{"formula": "Y5Sn3 on 6H-SiC(0001)", "xc": "r2SCAN with HSE06 band edges", "remark": "this method failed its lab check", "electron Schottky barrier [eV]": 1.63, "hole Schottky barrier [eV]": 1.28}
{"formula": "O-terminated diamond(100)–MoNi3 interface", "xc": "r2SCAN", "interfacial energy [J/m^2]": -0.23}
{"formula": "P-4m2 InGaAs2(100) [zincblende (110)] on P4mm BaTiO3(100)", "xc": "r2SCAN+rVV10", "interface separation energy [J/m^2]": 0.70, "shortest film–substrate distance [angstrom]": 2.25, "interface dipole potential [eV]": 0.04}
{"formula": "cubic GaN(110) on cubic GaAs(110)", "xc": "r2SCAN+rVV10 with dielectric-dependent hybrid r2SCAN band edges", "remark": "this method missed its lab check", "valence-band offset (GaN minus GaAs) [eV]": -1.93, "conduction-band offset (GaN minus GaAs) [eV]": 0.20, "experiment": "the interface of GaAs with GaN (cubic): conduction band offset = 0.9 eV (GaN's edge is the higher, film, approximate, from thermionic fit to SIS diode data, temperature-dependent I-V); the interface of GaN with GaAs (cubic): valence band offset = 1.84 eV (in size)"}
{"formula": "film of cubic PaAs(100) on cubic LaP(100)", "xc": "r2SCAN+rVV10 with HSE06 band edges", "remark": "this method failed a lab check: a barrier's change between two metals on one substrate", "electron Schottky barrier [eV]": -0.41, "hole Schottky barrier [eV]": 0.48}
{"formula": "orthorhombic TcP3(100)/monoclinic ScTaO4(010)", "xc": "r2SCAN+rVV10", "interface separation energy [J/m^2]": 0.82, "shortest film–substrate distance [angstrom]": 2.39, "interface dipole potential [eV]": 0.25}
{"formula": "Ti2Ga3 on β-Ga2O3(001)", "xc": "r2SCAN with HSE06 band edges", "remark": "this method failed its lab check", "electron Schottky barrier [eV]": 0.00, "hole Schottky barrier [eV]": 4.18}
{"formula": "crystalline Re3Cr on amorphous Al2O3 with 7 O/nm² between them", "xc": "r2SCAN", "remark": "a learned potential made the glass", "electrode work function (WF) after interface cleavage [eV]": 5.625, "unrelaxed W_sep [J/m^2]": 1.584}
{"formula": "fluorite-structured CdF2(111) covered by Cu(111)", "xc": "r2SCAN+rVV10", "film–substrate separation [angstrom]": 2.15}
{"formula": "interfacial W_Ni in NiSi(001)/Si(001)", "case": "1.12×10¹⁴ per cm²", "xc": "r2SCAN", "remark": "a lone dopant may differ; an idealized interface; this method failed its lab check", "ΔφBn, doped minus clean interface [eV]": -0.07}
{"formula": "wolframite-structured InTaO4(010) covered by Re(0001)", "xc": "r2SCAN+rVV10 with HSE06 band edges", "electron Schottky barrier [eV]": 1.61}
{"formula": "tetragonal TiAl(110)/cubic InSb(100)", "xc": "r2SCAN+rVV10", "remark": "this method failed a lab check: work of separation", "interface separation energy [J/m^2]": 1.68}
{"formula": "Ta alloyed with Pd (T = 600 K)", "xc": "r2SCAN", "free energy of grain boundary segregation [eV]": -0.586, "lowest site segregation energy ΔE_seg [eV]": -0.404, "solute-induced volume change ΔV per solute atom [Å³]": -4.150}
{"formula": "F-43m AlAs(110) on I-42d ZnSiAs2(101)", "xc": "r2SCAN+rVV10", "interface separation energy [J/m^2]": 0.90, "shortest film–substrate distance [angstrom]": 2.33, "interface dipole potential [eV]": 0.10}
{"formula": "cubic GaAs(100) on cubic GaP(100), coincidence cell 2", "xc": "r2SCAN+rVV10 with HSE06 band edges", "valence-band offset (GaAs minus GaP) [eV]": 0.53}
{"formula": "4H-SiC with an amorphous Ta0.6Sc0.4O2.1 overlayer", "xc": "r2SCAN with hybrid band edges", "remark": "a learned potential made the glass; this method failed a lab check: barrier for electrons", "conduction-band offset (Ta0.6Sc0.4O2.1 minus 4H-SiC) [eV]": 0.617}